Calculations on carbon-site boron in CGe<sub>3</sub>Si (#12) (1 out of 6) with DFT (LDA) (remark: doubtful: it includes the strain energy of another functional's geometry) yield a substitutional energy of -1.55 eV. Calculations on Ru substituting for Rh in Sc4RhNi2Zn (R-3m) (1 in 4) with AM05 (remark: doubtful: it includes the strain energy of another functional's geometry) yield a substitutional energy of 0.73 eV. Calculations on Rb substituting for Ba in Ba2PbB6O12 (R-3) (1 in 4) with DFT (r2SCAN) yield a substitutional energy of 4.31 eV. Calculations on zirconium-site tungsten in Pt<sub>3</sub>RhSi<sub>4</sub>Zr<sub>2</sub> (#115) (1 out of 8) with DFT (r2SCAN) yield a substitutional energy of 4.27 eV. With rev-vdW-DF2, we obtain for bismuth-site selenium in BiSb<sub>3</sub>Y<sub>4</sub> (#221) (1 out of 4) (remark: doubtful: it includes the strain energy of another functional's geometry) a substitutional energy of -1.97 eV. Calculations on Se substituting for O in cubic ReO3 (Pm-3m) (1 in 24) with hybrid DFT (HSE06) (remark: doubtful) yield a substitutional energy of 4.85 eV. Calculations on Zn substituting for Cd in Ag2CdSiS4 (Pmn21) (1 in 4) with DFT (PBEsol) yield a substitutional energy of -0.20 eV. Calculations on sulfur-site antimony (site 3 of 8) in NbS<sub>8</sub>Sn<sub>3</sub> (#156) (1 out of 24) with PET-MAD-S 1.6 (machine-learned potential) (remark: doubtful: it includes the strain energy of another functional's geometry) yield a substitutional energy of 2.35 eV. With DFT (PBEsol), we obtain for zirconium-site niobium in As<sub>2</sub>Pd<sub>7</sub>Zr (#139) (1 out of 5) a substitutional energy of 1.88 eV. With DFT (PBEsol), we obtain for Pb substituting for Al (site 1 of 2) in Ga2Al3N5 (I-4m2) (1 in 15) a substitutional energy of 6.14 eV. With PET-MAD-S 1.6 (machine-learned potential), we obtain for barium-site strontium (next to 2 Ga and 6 Pt) in Ba<sub>3</sub>GaPt<sub>3</sub> (#2) (1 out of 12) a substitutional energy of 0.01 eV. Calculations on Ni substituting for Co (next to 8 Si) in VCo3Si5 (I-4m2) (1 in 12) with hybrid DFT (HSE06) yield a substitutional energy of -0.71 eV.